orthorhombic Nb2Ni5Al (space group Pmmm, #47)
functional: DFT-r2SCAN
formation energy from the elements: -0.2 eV per atom

cubic SnSe (space group F-43m, #216)
functional: DFT-r2SCAN
formation energy from the elements: -0.1 eV per atom
experiment: SnSe (Pnma): formation enthalpy -94.1 kJ/mol (298 K)